Calculated properties

Within DFT-r2SCAN, an N vacancy near the interface of pseudomorphic Al0.5Ga0.5N on GaN(0001) (1.0 Å into the Al0.5Ga0.5N from interface 1, the Ga face, (0001), of GaN against Al0.5Ga0.5N, at a site bonded to 1 Al + 3 Ga, Fermi level at the VBM of GaN, against N2 molecules) (remark: one site in one model; not checked against measurements) is found to have a formation energy (q = +3) of 2.36 eV, a formation energy (q = +2) of 2.27 eV, a formation energy (q = +1) of 2.18 eV, a formation energy (q = 0) of 4.68 eV and a formation energy (q = -1) of 7.43 eV.
N on O's site in amorphous In-Ga-Zn oxide (In:Ga:Zn = 1:4:1) (at an O site originally bonded to Ga at 1.80 Å, Ga at 1.81 Å, Ga at 2.03 Å, Fermi level at the conduction band minimum, against ½N2 and ½O2) was studied in HISS (remark: a learned potential made the glass; not checked against measurements, and a related check on crystals missed; a single hole may be bound too weakly; one site in one model), where its defect formation energy, q = 0 equals 4.77 eV.
surface-bound CHC on silicon-terminated tetragonal MoSi2(112) was studied in rev-vdW-DF2 (remark: this method missed its lab check), where its formation energy with CH4(g) and H2(g) as reference states equals 2.46 eV.
CCHCHC adspecies on the Al termination of CuAl2(001) (theta phase) was studied in RPBE//rev-vdW-DF2 (remark: the same calculation in rev-vdW-DF2 missed its lab check), where its formation energy with CH4(g) and H2(g) as reference states equals 6.36 eV.
Within RPBE//rev-vdW-DF2, CNH/Ru(0001) (remark: the same calculation in rev-vdW-DF2 missed its lab check) is found to have a formation energy relative to CH4(g), NH3(g) and H2(g) of 1.98 eV.
N on O's site in amorphous In-Zn oxide (In:Zn = 2:1) (at an O site originally bonded to Zn at 1.87 Å, In at 2.04 Å, Zn at 2.05 Å, Fermi level at the conduction band minimum, against ½N2 and ½O2) was studied in DFT-r2SCAN (remark: a learned potential made the glass; not checked against measurements, and a related check on crystals missed; a single hole may be bound too weakly; one site in one model), where its defect formation energy, q = 0 equals 4.39 eV.
Within rev-vdW-DF2, O-precovered Mo(110) (8.0 O per nm²) with adsorbed CH2CH (supercell area of 1.12 nm²) (remark: this method missed its lab check on clean surfaces; the layer rearranges into a higher form than its reference, and a lower one may exist) is found to have a formation energy with CH4(g) and H2(g) as reference states of 1.63 eV.
Within DD-PBE0, a-In-Ga-Zn-O (In:Ga:Zn = 1:3:6) containing an H_i defect (site mean, EF set to the CBM, μ = ½E(H2)) (remark: a learned potential made the glass; not checked against measurements) is found to have a defect formation energy, q = +1 of -0.03 eV and a defect formation energy for q = -1, with only the hydride counted at q = -1 of 0.27 eV.
CH3NC(CH2)NCH3* on Si-terminated IrSi(011) (setting with b < a < c) was studied in rev-vdW-DF2 (remark: this method missed its lab check), where its formation energy relative to CH4(g), NH3(g) and H2(g) equals 3.44 eV.
CHNH2 adsorbed on Sc/Si-terminated ScSi(010) (axes c < a < b) was studied in r2SCAN+rVV10//rev-vdW-DF2 (remark: the same calculation in rev-vdW-DF2 missed its lab check), where its formation energy relative to CH4(g), NH3(g) and H2(g) equals 1.59 eV.
Ti(cyclo[CCHCHCHCH]) adsorbed on Si-terminated TiSi(210) (axes b < c < a) was studied in rev-vdW-DF2 (remark: this method missed its lab check), where its formation energy referenced to solid Ti and gas-phase CH4 and H2 equals 4.65 eV.
Within HISS, an interstitial O2 molecule in amorphous In-Ga-Zn oxide (In:Ga:Zn = 5:1:6) (at a site beside a void where it rests at charge 0 as a triplet O2 molecule, with O bonded to In at 2.64 Å, and O bonded to Zn at 2.29 Å, Zn at 2.38 Å, Fermi level at the conduction band minimum, against O2 gas) (remark: a learned potential made the glass; not checked against measurements, and a related check on crystals missed; without dispersion; one site in one model; includes a lasting rearrangement of the glass) is found to have a defect formation energy, q = -1 of 0.04 eV and a defect formation energy, q = -2 of -1.31 eV.
Within DFT-r2SCAN, F on O's site in amorphous Ga-Zn oxide (Ga:Zn = 2:1) (at an O site originally bonded to Ga at 1.87 Å, Ga at 1.90 Å, Ga at 1.94 Å, Fermi level at the conduction band minimum, against ½F2 and ½O2) (remark: a learned potential made the glass; not checked against measurements; one site in one model) is found to have a defect formation energy, q = +1 of 0.50 eV and a defect formation energy, q = -1 of 0.78 eV.
Within DFT-r2SCAN, V_O defect in the interface region of a-Al2O3 on a-InGa3Zn2O8 (0.4 Å into the amorphous Al2O3 from interface 2, at a site bonded to 2 Al + 1 Ga + 1 In, Fermi level at the VBM of amorphous InGa3Zn2O8, against O2 molecules) (remark: one site in one model; not checked against measurements) is found to have a formation energy (q = +1) of 3.82 eV.
fluorine interstitial defect in a-In-Zn-O, In/Zn = 1/1 (fluoride site at q = -1, bond lengths F–Zn 2.04 and 2.11 Å, F–In 2.10 Å, EF at the CBM, referenced to ½F2) was studied in DD-PBE0 (remark: a learned potential made the glass; not checked against measurements; one site in one model), where its defect formation energy, q = -1 equals -3.50 eV.
Within DD-PBE0, Cl_O in a-Ga2O3 (in place of an O atom that had three Ga neighbors at 1.86, 1.86 and 1.89 Å, Fermi level at the bottom of the conduction band, with 1/2 Cl2 and 1/2 O2 as references) (remark: a learned potential made the glass; not checked against measurements; one site in one model; may include the glass's own relaxation; includes a lasting rearrangement of the glass) is found to have a defect formation energy, q = +1 of 4.24 eV and a defect formation energy, q = -1 of 3.24 eV.
N_O in a-InGaZnO4 (O site with Ga–O = 1.82 Å and In–O = 2.10, 2.11 Å before defect formation, EF = E_CBM, chemical potentials from ½N2 and ½O2) was studied in DFT-r2SCAN (remark: a learned potential made the glass; not checked against measurements, and a related check on crystals missed; one site in one model; in a larger cell the conduction band may take its electrons), where its defect formation energy, q = -1 equals 4.62 eV.
MoHCp2 adsorbed on Mo/N-terminated β-Mo2N(001) was studied in RPBE//rev-vdW-DF2 (remark: the same calculation in rev-vdW-DF2 missed its lab check), where its formation energy referenced to solid Mo and gas-phase CH4 and H2 equals 12.44 eV.
Within rev-vdW-DF2, Ta(CH3)3Cl(ads) on TaSi2(10-12) with Si termination (remark: this method missed its lab check; some starts fell apart, so it may be short-lived) is found to have a formation energy taking Ta(s), CH4(g), HCl(g) and H2(g) as the reference states of 0.85 eV.
a-In-Ga-Zn-O (In:Ga:Zn = 10:1:1) containing an O_i defect (site relaxing to a peroxide at q = 0, d(O–Zn) = 2.10 Å and d(O–In) = 2.28 Å on the first O, d(O–In) = 2.18, 2.19, 2.37 Å on the second, EF = E_CBM, μ_O = ½E(O2)) was studied in HISS (remark: a learned potential made the glass; not checked against measurements, and a related check on crystals missed; one site in one model; includes a lasting rearrangement of the glass), where its defect formation energy, q = -2 equals -0.85 eV.
TaHI4(ads) on Al3Ta(110) with Al termination was studied in optB88-vdW//rev-vdW-DF2 (remark: the same calculation in rev-vdW-DF2 missed its lab check), where its formation energy referenced to solid Ta and gas-phase HI and H2 equals -5.98 eV.
Within optB88-vdW//rev-vdW-DF2, RhF on Al/Rh-terminated RhAl(110) (remark: the same calculation in rev-vdW-DF2 missed its lab check) is found to have a formation energy referenced to solid Rh and gas-phase HF and H2 of 0.60 eV.
Within optB88-vdW//rev-vdW-DF2, SiH2/Rh(111) (remark: the same calculation in rev-vdW-DF2 missed its lab check; a bond is so stretched that an adsorbate may be little more than its pieces; some starts fell apart, so it may be short-lived) is found to have a formation energy with SiH4(g) and H2(g) as reference states of -1.59 eV.
N_O in amorphous In-Ga oxide (In:Ga = 1:2) (O site, pre-defect bonds 1.84/1.88 Å to Ga and 2.17 Å to In, EF = EC, vs. ½N2 and ½O2) was studied in HISS (remark: a learned potential made the glass; not checked against measurements, and a related check on crystals missed; a single hole may be bound too weakly; one site in one model), where its defect formation energy, q = 0 equals 4.79 eV.
the cyclo[C(CF3)CHC(CF3)OSiO] surface species on copper (111) was studied in optB88-vdW//rev-vdW-DF2 (remark: the same calculation in rev-vdW-DF2 missed its lab check), where its formation energy with respect to gaseous HF, CH4, H2O, SiH4 and H2 equals 8.07 eV.
Within r2SCAN+rVV10//rev-vdW-DF2, CHNCH on Al/Co-terminated CoAl(110) (remark: the same calculation in rev-vdW-DF2 missed its lab check; the slab's lower magnetic state isn't used) is found to have a formation energy relative to CH4(g), NH3(g) and H2(g) of 3.39 eV.
a-In-Ga-Zn-O (In:Ga:Zn = 3:2:1) containing an O_i defect (site that forms a peroxide in charge state 0, with O–In bond lengths of 2.12 and 2.18 Å for one O and 2.19 and 2.25 Å for the other, EF at the CBM, referenced to ½O2) was studied in HSE06 (relaxed in HSE06) (remark: a learned potential made the glass; not checked against measurements, and a related check on crystals missed; one site in one model; includes a lasting rearrangement of the glass), where its defect formation energy, q = -1 equals 0.38 eV.
Ti(CH3CH(CH3)O)2 adsorbed on N/Ti-terminated TiN(100) was studied in optB88-vdW//rev-vdW-DF2 (remark: the same calculation in rev-vdW-DF2 missed its lab check), where its formation energy taking Ti(s), CH4(g), H2O(g) and H2(g) as the reference states equals 0.33 eV.
interstitial H near the interface of SiO2 on Si(001) (model 2) (0.1 Å into the Si from interface 2, bonded to 2 Si at charge +1, bonded to 1 Si at charge -1, Fermi level at the VBM of Si, against H2 molecules) was studied in HISS (remark: one site in one model; not checked against measurements), where its formation energy (q = +1) equals 0.07 eV, its formation energy (q = 0) equals 0.84 eV and its formation energy (q = -1) equals 2.39 eV.
AlHCl adsorbed on Ni(111) was studied in r2SCAN+rVV10//rev-vdW-DF2 (remark: the same calculation in rev-vdW-DF2 missed its lab check; some starts fell apart, so it may be short-lived), where its formation energy from bulk Al and gaseous HCl equals -2.30 eV.
Within DFT-HSE06, N_O in amorphous Ga-Zn oxide (Ga:Zn = 1:2) (O site with Ga–O = 1.82 Å and Zn–O = 1.92, 1.99 Å before defect formation, EF = E_CBM, chemical potentials from ½N2 and ½O2) (remark: a learned potential made the glass; not checked against measurements, and a related check on crystals missed; one site in one model) is found to have a defect formation energy, q = +1 of 6.33 eV and a defect formation energy, q = -1 of 3.63 eV.
SiIOC(CH3)(CHC(CH3)(O)) on CoSi2(111) terminated by silicon was studied in r2SCAN+rVV10//rev-vdW-DF2 (remark: the same calculation in rev-vdW-DF2 missed its lab check), where its formation energy with respect to gaseous CH4, H2O, SiH4, HI and H2 equals 2.63 eV.